Computed values

We ran r2SCAN on a Zn atom (neighbours O at 1.90, 1.91 and 1.98 Å; nearest metal Zn at 2.86 Å; 2.0 Å from the defect) at an O vacancy (charge +1; the missing O was bonded to 4 Zn; nearest metals Zn at 1.8 Å, Zn at 1.9 Å, Zn at 2.0 Å, Zn at 2.3 Å and Ga at 3.5 Å) in amorphous indium gallium zinc oxide with an atomic ratio of In:Ga:Zn = 1:1:4 (remark: a learned potential made the glass; this form is never the stable one in HSE06) and found that its spin-up minus spin-down s-electron count in the atomic PAW sphere is 0.006 electrons, its p spin population ρp inside the atom's PAW sphere is 0.023 electrons and its nd↑ − nd↓ in the atom's PAW sphere is 0.014 electrons.
When a Zn atom (bonded to 4 O at 1.93 to 2.03 Å) in amorphous In-Zn oxide (In:Zn = 1:5) (defect-free, quenched sample 1) is calculated with HSE06 on r²SCAN geometries (remark: such values missed their lab check; a learned potential made the glass), the zinc-67 quadrupolar coupling C_Q is 24.4 MHz.
When a Ga atom (bonded to 4 O and 1 H; to 4 O without the defect; 1.79 Å from the defect) at interstitial H (charge -1; as H on metal; nearest metals Ga at 1.6 Å, Ga at 1.8 Å, Ga at 2.6 Å, Zn at 2.7 Å and Zn at 3.4 Å) in low-density amorphous InGaZnO4 (5.24 g/cm³) is calculated with r2SCAN (remark: not checked against measurements; a learned potential made the glass; usually not the lowest form at this charge; without the cell's charged background, about 0.2 eV higher per unit of positive charge; with the core hole its sign may differ), the Ga 1s binding energy shift in the initial-state approximation, relative to the Ga mean in the pristine film is 0.13 eV and the defect-induced initial-state shift in the Ga 1s binding energy of the same atom is -0.05 eV.
We ran r²SCAN ΔSCF on a Ga atom (with a share of the trapped electrons; neighbours O at 1.86 and 1.94 Å; H at 2.15 Å; nearest metal Zn at 2.40 Å; 2.15 Å from the defect) at an O vacancy holding one H (charge -1; as H on metal; the missing O was bonded to 3 Ga; nearest metals Ga at 1.8 Å, Ga at 2.2 Å, Ga at 2.4 Å, Ga at 2.8 Å and Zn at 3.2 Å) in amorphous indium gallium zinc oxide with an atomic ratio of In:Ga:Zn = 1:4:1 (remark: not checked against measurements; a learned potential made the glass; it may ionize in a larger cell; metals trap two of the electrons, and in HSE06 such forms are almost never as stable as charge +1; without the cell's charged background, about 0.2 eV higher per unit of positive charge) and found that its ΔBE(Ga 2p) relative to the Ga mean in the defect-free film is -0.80 eV.
We ran rev-vdW-DF2 on the reaction CN* → C* + N* on Si-terminated IrSi(011) (axes b < a < c) (remark: the barrier may be too low, as DFT didn't follow the whole path) and found that its dTS(C-N), breaking bond is 2.56 Å, its imaginary frequency of the transition state (magnitude, rigid slab) is 150 cm^-1, its net QTAIM charge on the adsorbate in the transition state is -1.52 e and its zero-point energy contribution to the forward activation barrier is -0.07 eV.
When a polar o-phase (Pca21) Hf0.5Zr0.5O2 (101) film with 12 layers of metal ions and vacuum on both sides (polar axis along c, alternating Hf and Zr planes, 3 H2O adsorbed on each surface and 1 H⁺ transferred from the positive to the negative surface per 37 Å² cell) is calculated with r²SCAN+rVV10 (remark: not checked against measurements; some molecules are loosely bound and turn easily; sensitive to the arrangement of H), the vacuum level of the positively polarized surface relative to the negatively polarized surface is -0.18 eV and the ionization energy shift with respect to the bare film (referenced to the bulk band edge, average of both faces) is -0.96 eV.
When gaseous PtH2Cl2(CO)2 is calculated with ωB97X-D3(BJ), the dipole moment is 2.66 D.
When a rutile cell of 16 TiO2 formula units in which zirconium replaces 1 of the titanium atoms (stress-free, space group Fmmm, the ideal rutile cell's axes a ≤ b, single domain at 0 K and fixed strain) is calculated with LDA (remark: the same calculation in r2SCAN+rVV10 missed its lab check; functionals disagree over twofold along one direction; functionals disagree on whether it's polar; undoped rutile TiO2 comes out much too soft), the lowest principal static dielectric constant is 254, the principal static dielectric constant ε2 (ε1 ≤ ε2 ≤ ε3) is 320 and the largest eigenvalue of the static dielectric tensor is 610.
We ran ωB97M-V/SMD//B3LYP-D4 on H2O + GeH(SiH3)3 → H2 + Ge(OH)(SiH3)3 (in water) (undissociated species, c = 1 mol/L, pure H2O as implicit solvent only) (remark: checked against only a few measurements) and found that its free-energy change ΔG from reactants to products at 25 °C is 17.2 kJ/mol and its electronic energy of reaction is 30.3 kJ/mol.
When dissociative electron attachment to gas-phase ZrO yielding O⁻ and Zr is calculated with CCSD(T)//ωB97X-D3(BJ) (remark: not checked against measurements; some of this molecule's thresholds have a large triples correction; a ground state's spin is unsure; an atom's spin-orbit lowering may be too small), the thermochemical threshold at 0 K is 6.44 eV.
We ran RPBE//rev-vdW-DF2 on CHC(C)O* → CC(C)O* + H* on Mo(111) and found that its activation barrier relative to the adsorbed reactant is 1.36 eV.
We ran r²SCAN on PBEsol geometries on a random distribution of H on the C sublattice of TaC (space group No. 225) (concentration 6% on the carbon sublattice, 2.9 per 100 sites overall) and found that its Fermi-level DOS per atom is 0.29 states/(eV atom).
We ran ωB97M-V/SMD//B3LYP-D4 on Si–Si bond rupture in aqueous medium with OH⁻ as the etching species (silicon represented by the cluster Si(OH)3–SiH3) (1 M etchant, 3 more waters treated explicitly, associative channel) (remark: this method missed its lab check) and found that its ΔE_elec of the reactant complex vs. separated reactants is -86.6 kJ/mol, its electronic energy of the first transition structure (Si–O formation accompanied by H transfer) measured from the reactants at infinite separation is -46.4 kJ/mol, its first-intermediate (adduct) electronic energy relative to the free reactants is -69.5 kJ/mol, its relative electronic energy of TS2 (Si–Si scission, separated reactants = 0) is -51.1 kJ/mol, its electronic energy change from the isolated reactants to the second intermediate (bond cleaved, center bearing a new group) is -96.7 kJ/mol and its ΔEel of the H-transfer transition state TS3 vs. separated reactants is -81.6 kJ/mol.
When the third intermediate in the aqueous cleavage of the Ge-Si bond of Ge(SiH3)F2-SiH3 (a cluster model of SiGe) by HF2⁻ (3 further explicit waters, etchant at 1 mol/L, associative path; at this point: adduct) is calculated with ωB97M-V/SMD//B3LYP-D4, the Ge(central)–Si(leaving) Wiberg index is 0.87, the IAO charge on the central Ge atom is 1.09 e and the IAO charge q(Si) of the leaving atom is 0.32 e.
When a C atom (bonded to 3 H and Al, and to Ta of the surface; one of 2 alike) of intact adsorbed AlMe3 on distorted cubic TaN(100) without adsorbates (surface concentration Γ = 0.65 nm⁻²) is calculated with RPBE ΔSCF on r²SCAN+rVV10 geometries (remark: not checked against measurements; the thin slab distorts; the surface is metastable, as it has a lower form; the slab is probably too thin, so it may be 0.4 eV off), the ΔBE(C 1s) vs. C bonded to 3 H and Al in AlMe3(g) (adsorbate-free surface work function added) is -1.59 eV.
We ran HSE06 on r²SCAN geometries on an O atom (bonded to 3 In and 1 Ga; to 2 In and 1 Ga without the defect; 3.07 Å from the defect) at interstitial H (charge +1; as a hydroxyl; nearest metals In at 2.6 Å, In at 2.6 Å, In at 2.7 Å, In at 3.1 Å and In at 3.3 Å) in amorphous In-Ga-Zn oxide (In:Ga:Zn = 3:1:2) (remark: such values missed their lab check; a learned potential made the glass) and found that its ¹⁷O quadrupole coupling C_Q (eQV_zz/h) is 4.88 MHz.
We ran r²SCAN with semicore states on a Zn atom (bonded to 4 O at 1.94 to 2.08 Å) (the higher in coupling of 2 such) in amorphous indium gallium zinc oxide with an atomic ratio of In:Ga:Zn = 2:1:2 (defect-free quenched configuration #1) (remark: such values missed their lab check; a learned potential made the glass) and found that its zinc-67 quadrupolar coupling C_Q is 29.6 MHz.
We ran DD-r²SCAN on a substitutional Cu impurity at the Si site in low quartz (SiO2) (net magnetization 4 μB (q = +1), 3 μB (q = 0)) (remark: the same atoms are lower as another defect; such values missed their lab check) and found that its vertical PL energy, conduction band electron captured by the defect at q = +1 is 6.70 eV, its E_abs for electron photoemission to the conduction band from q = 0 (vertical) is 9.43 eV, its vertical optical emission energy, defect to valence band, charge 0 before capture is 1.15 eV and its vertical photoionization energy for hole emission from charge state +1 is 3.89 eV.
We ran ωB97X-D3(BJ) on the gas-phase oxidative addition WCp2 + SiH4 → WH(SiH3)Cp2 and found that its transition-state entropy at 298 K and 1 bar (relative to the separated reactants, triplet path) is -155.7 J/(mol K) and its zero-point contribution to the transition-state enthalpy (relative to the separated reactants, triplet path) is 7.9 kJ/mol.
We ran r²SCAN+rVV10 on the etch step (*Si)(*SiH)SiCl2 + HCl(g) → (*SiH)SiCl3 + *SiH (HCl breaking the Si-Si back bond; once the site has reacted with 1 HCl) on Si(110) surface with each topmost Si atom bonded to one H atom (simulation cell of 1.25 nm²) and found that its change in outward dipole moment per cell from the initial surface to the transition state is 0.22 e Å, its partial atomic charge (Hirshfeld) of the reacting Cl in the transition structure is -0.04 e, its partial atomic charge (Hirshfeld) of the reacting H in the transition structure is 0.05 e and its change in surface-normal dipole per cell with products adsorbed vs. the pre-reaction surface (outward positive) is -0.07 e Å.
When interstitial Na in zinc-blende AlAs (space group F-43m) (with the pure elements as reservoirs) is calculated with HSE06 (remark: a lower state may be missing; not checked against measurements), the formation energy with the Fermi level at midgap is 0.88 eV, the equilibrium charge state for a mid-gap Fermi level is 1 e and the formation energy in the +1 charge state with the Fermi level at the valence band maximum is -0.17 eV.
We ran r2SCAN on Nb_W at the unstable stacking fault along the 1/2[1-11] slip path on (110) in W (space group No. 229) and found that its Q_Bader(Nb), site nearest the fault plane is 0.81 e, its distance between niobium and its closest atom, for Nb on the site nearest the fault plane is 2.766 Å, its Q_Bader(Nb), far from the fault is 0.84 e, its nearest-neighbor distance of Nb far from the fault is 2.76 Å and its defect relaxation volume away from the fault, in the bulk-like region is 1.7 Å³.
We ran ωB97M(2)//PBE0-D3(BJ) on the gas-phase reaction Se(OiPr)2 → Se(OH)(OiPr) + propene (remark: not checked against measurements) and found that its HTS − H_reactants at 298 K, single step is 237.1 kJ/mol.
When the reaction O-H* + CoCp(CO)2 → O-Co(CO)2* + CpH (CoCp(CO)2 = dicarbonyl(cyclopentadienyl)cobalt) on amorphous Al2O3 with 7.2 OH per 100 Å² of surface (A = 1.11 nm² per cell) is calculated with r²SCAN+rVV10 (remark: this method missed its lab check on barriers; one patch of a glass that a learned potential made; the slab has a lower form), the apparent barrier (transition state vs. separated reactants) is 0.62 eV.
We ran RPBE//rev-vdW-DF2 on the reaction SiH2I2* → SiHI2* + H* on Si-terminated NbSi2(10-12) (remark: not checked against measurements; an adsorbate has partly split) and found that its reaction energy relative to isolated adsorbed species, without coadsorbate interactions is -0.23 eV.
We ran r2SCAN on a suspended (111)-oriented film, 0.66 nm in thickness, of Rh (space group No. 225) (conduction along [1-21] at 300 K, 3 atomic planes thick) (remark: not checked against measurements) and found that its ballistic electrical conductance per unit transverse length is 17.2 G₀/nm, its ballistic conductance normalised to cross-sectional area is 2.02 ×10¹⁵ S/m², its (G_bal/A)/(G_bal/A)_bulk is 0.875 and its conductivity normalised by its bulk value at the same constant τ is 0.685.
We ran PBEsol on IrCuAl2 (space group No. 67) (r2SCAN cell and atomic positions, with b > c > a) and found that its ballistic conductance per unit area across the (001) plane is 0.0682 ×10¹⁵ S/m², its ballistic conductance per unit area across the (100) plane is 0.122 ×10¹⁵ S/m², its ballistic conductance per unit area across the (010) plane is 0.108 ×10¹⁵ S/m², its ballistic conductance per unit area across the (110) plane is 0.126 ×10¹⁵ S/m², its ballistic conductance per unit area across the (101) plane is 0.112 ×10¹⁵ S/m² and its ballistic conductance per unit area across the (011) plane is 0.0865 ×10¹⁵ S/m².
When charge-compensated Ca-doped tetragonal HfO2 (P42/nmc) with Ca on 6.25% of cation sites and vacancies on 3.12% of O sites (coherent with the (111) plane of the polar phase at -2% biaxial strain, in its own most stable orientation, one SQS supercell (Hf30Ca2O62)) is calculated with r²SCAN+rVV10 (remark: the tetragonal cell is distorted, and is tetragonal only on average), the average Bader charge per Ca atom is 1.60 e, the average Bader charge per Hf atom is 2.72 e and the average Bader charge per O atom is -1.37 e.
We ran LC-ωPBE-D3(BJ)/SMD//B3LYP-D4 with no outer waters on the aqueous conversion of [Cu(C6H5O7)(H2O)]²⁻ (roughly tetrahedral, singlet, ligand bound by 1 alcohol OH and 2 carboxyl O, protonated at coordinated alcohol O) to [Cu(C6H5O7)(H2O)]²⁻ (T-shaped, singlet, ligand bound by 1 alcohol OH and 1 carboxyl O, protonated at coordinated alcohol O) (ligand, in any protonation state: citrate) (remark: not checked against measurements) and found that its ΔG°(25 °C) is 8.2 kJ/mol.
We ran HSE06 on r²SCAN geometries on a Ga atom (bonded to 5 O; 3.21 Å from the defect) at an O vacancy holding one H (charge +1; as H on metal; the missing O was bonded to 2 In and 2 Ga; nearest metals Ga at 1.8 Å, Ga at 2.0 Å, In at 2.3 Å, In at 2.4 Å and Ga at 3.4 Å) in amorphous indium gallium zinc oxide with an atomic ratio of In:Ga:Zn = 4:1:1 (remark: such values missed their lab check; a learned potential made the glass) and found that its C_Q(⁷¹Ga) is 26.5 MHz.
When the gas-phase dissociation Sn(NEtMe)3⁺ → Sn(NEtMe)2 + NEtMe⁺ (rearranged) is calculated with ωB97M-V//ωB97X-D3(BJ) (remark: not checked against measurements; the ion is at best metastable), the ΔE of dissociation at 0 K is -0.11 eV.
We ran optB88-vdW//rev-vdW-DF2 on the reaction CH3CHNCH3* → CH3CNCH3* + H* on Al/Rh-terminated RhAl(110) (remark: not checked against measurements) and found that its reaction energy relative to isolated adsorbed species, without coadsorbate interactions is -0.39 eV.